Calculated properties

Calculations on BaGaC$_{3}$ [P6/mmm] with r2SCAN yield a magnetization M of 0.00 Bohr magnetons per atom.
With r²SCAN+U, we obtain for La3TiO6 [Cmc21] (remark: the magnetic order is undecided) a magnetization M of 0.10 Bohr magnetons per atom.
Calculations on KFeO$_{2}$ [Pna2$_{1}$] with r²SCAN+U yield a magnetization M of 0.00 Bohr magnetons per atom.
With r2SCAN, we obtain for Ti$_{4}$V$_{4}$Fe$_{15}$Si$_{9}$ [F$\bar{4}$3m] (remark: the magnetic order is undecided) a magnetization M of 0.03 Bohr magnetons per atom.
Calculations on YC [Cm] with r2SCAN yield a magnetization M of 0.04 Bohr magnetons per atom.
With HSEsol, we obtain for Mg$_{2}$ZnN$_{2}$ [I4/mmm] a magnetization M of 0.00 Bohr magnetons per atom.
With r²SCAN+rVV10, we obtain for Cd$_{3}$SeS$_{2}$ [Fdd2] a magnetization M of 0.00 Bohr magnetons per atom.
With r²SCAN+D4, we obtain for Hf2TeO6 [P21/c] a magnetization M of 0.00 Bohr magnetons per atom.
Calculations on HfIr$_{2}$ [Fm$\bar{3}$m] with r2SCAN yield a magnetization M of 0.00 Bohr magnetons per atom.
Calculations on Zn4P2Te [Fd-3m] with r²SCAN+rVV10 yield a magnetization M of 0.00 Bohr magnetons per atom.
Calculations on CuNiF$_{6}$ [P$\bar{1}$] with r²SCAN+U yield a magnetization M of 0.12 Bohr magnetons per atom.
Calculations on Au$_{2}$O$_{3}$ [Fdd2] with r²SCANh yield a magnetization M of 0.00 Bohr magnetons per atom.